α-cristobalite SiO₂(101) with 4.9 Q3 silanols (single Si-OH) per nm², reaction O-GaMe2* + O3 → O-GaMe(CH2-OOOH)* (oxidant's insertion; following O-H* + GaMe3 → O-GaMe2* + CH4; the grafted Ga is bonded to one O and one OH of the surface), 1.63 nm² surface cell by rev-vdW-DF2//r2SCAN+rVV10 (remark: not checked against measurements) -> ΔE_rxn from the separated reactants to the product -1.97 eV, energy of reaction from isolated reactants to product, at the best site identified -2.04 eV
surface reaction HCl_ad → Cl_ad + H_ad on Mo(110) in the presence of 5.3 preadsorbed C per nm², surface cell area 1.12 nm² by RPBE//rev-vdW-DF2 (remark: not checked against measurements; an adsorbed state may be short-lived; the surface itself rearranges; the layer rearranges into a lower form than its reference; the layer has a lower arrangement that the search missed) -> reaction energy with each species adsorbed separately -2.50 eV
the reaction Ru(C6H6)* + O* → Ru(cyclo[CCHCHCHCHCH])* + OH* on Ru(10-11) by optB88-vdW//rev-vdW-DF2 (remark: this method puts whole depositions too far uphill) -> reaction energy with each species adsorbed separately 0.24 eV
Si(001)-(2×1) with no spectator adsorbates around the reaction site, reaction GeH3* → GeH2* + H* (decomposition of an adsorbed fragment; the group's H moves to a surface Si atom that is three or more bonds from its site, and its Ge atom bonds to a surface Si atom that is two bonds from its site) at the two atoms of one dimer (Si-GeH3 and Si-H), 2.36 nm² surface cell by r2SCAN+rVV10 (remark: not checked against measurements; the path was followed in a higher electronic state) -> net energy change on reaction, ΔE -0.83 eV
step SiF* + H* → HF* + Si* on the (111) facet of Ir by RPBE//rev-vdW-DF2 (remark: not checked against measurements) -> reaction energy with each species adsorbed separately 1.92 eV
the reaction MoOBr2* → MoOBr* + Br* on Mo/N-terminated β-Mo2N(001) by optB88-vdW//rev-vdW-DF2 (remark: this method puts whole depositions too far uphill) -> reaction energy with each species adsorbed separately -0.94 eV
AlN(0001) fully covered by NH₂ and NH₃ in a 3:1 ratio, one per top Al site, reaction N-H* + HfCp2Cl2 → N-Hf(C5H5)Cl2* + CpH (with that N pulled off the surface, so that the unit has no bond to the surface; HfCp2Cl2 = dichlorobis(cyclopentadienyl)hafnium), 1.00 nm² supercell by ωB97M-V//r2SCAN+rVV10 (remark: not checked against measurements; a product has no bond to the surface, and might desorb; the polar slab has an unscreened field) -> E(adsorbed products) − E(separated reactants) 1.44 eV, overall energy change of reaction from isolated reactants to isolated products 1.91 eV, desorption energy E_des of the gas-phase product 0.46 eV
the reaction Rh(CH2CHCHCH2)(Cp)* + O* → Rh(CH2CHCCH2)(Cp)* + OH* on Rh(211) by RPBE//rev-vdW-DF2 (remark: this method puts whole depositions too far uphill) -> reaction energy with each species adsorbed separately -0.84 eV
surface reaction C₂H₂* + O* ⟶ CHC* + OH* on the W(110) slab by RPBE//rev-vdW-DF2 (remark: not checked against measurements) -> reaction energy with each species adsorbed separately 1.31 eV
clean Cu(111), reaction Ru(EtCp)2 → C14H17Ru* + H* (by C-H scission; Ru(EtCp)2 = bis(ethylcyclopentadienyl)ruthenium) at a full inhibitor layer of iodoethane (bound by EtI → C2H5* + I*; 2.7 per nm²), less one molecule per cell,, 1.48 nm² supercell by rev-vdW-DF2//r2SCAN+rVV10 (remark: not checked against measurements) -> E(adsorbed products) − E(separated reactants) -0.51 eV
clean Co(0001), reaction MoO2Cl2 → MoO2Cl* + Cl* at a full inhibitor layer of (dimethylamino)trimethylsilane (bound by SiMe3(NMe2) → SiC5H14N* + ½ H2; 2.0 per nm²), less one molecule per cell,, 1.47 nm² supercell by r2SCAN+rVV10 (remark: not checked against measurements) -> E(adsorbed products) − E(separated reactants) -3.43 eV
elementary step AlH₂F* + * → AlH₂* + F* on RuAl(100) with Al termination by r2SCAN+rVV10//rev-vdW-DF2 (remark: this method puts whole depositions too far uphill) -> reaction energy with each species adsorbed separately 0.58 eV
Ir(CH₃CH(CH₂)CH₃)(CO)₃(ad) + H(ad) → Ir(CO)₃(ad) + CH₃CH(CH₃)CH₃(ad) (IrAl(110) slab, Al/Ir termination) by r2SCAN+rVV10//rev-vdW-DF2 (remark: this method puts whole depositions too far uphill) -> reaction energy with each species adsorbed separately 0.00 eV
non-crystalline Si₃N₄ with areal densities of 4.3 fluorine atoms/nm² and 4.3 NH groups/nm², etch step (*N)SiF3 + H(g) → *N• + SiHF3(g) (H• breaking the last Si-N back bond, from the Si side; once the site has reacted with 2 HF), at a site with one Si that starts bonded to F at 1.57, F at 1.58, F at 1.58 and N at 1.67 Å, whose 1.67 Å bond breaks, 1.16 nm² cell by HSE06-D3(BJ)//r2SCAN+rVV10 (remark: not checked against measurements; its edge-sharing tetrahedra may be unusually reactive; one patch of a glass that a learned potential made; one site of one small amorphous model; the surface is metastable, as it has a lower form) -> relative energy of the separated products (separated reactants = 0) 1.31 eV, ΔE (separated reactants → adsorbed products) 0.89 eV, desorption energy E_des of the volatile product 0.42 eV
hydrogen transfer to the surface (Si₃H₈* → SiH₃SiH₂SiH₂* + H*) on tetragonal MoSi₂(112) with Si termination and an initial Si adatom density of 16.9 nm⁻², surface cell area 1.24 nm² by r2SCAN+rVV10//rev-vdW-DF2 (remark: not checked against measurements; the surface itself rearranges; the layer rearranges into a lower form than its reference; the layer has a lower arrangement that the search missed) -> reaction energy with each species adsorbed separately -1.52 eV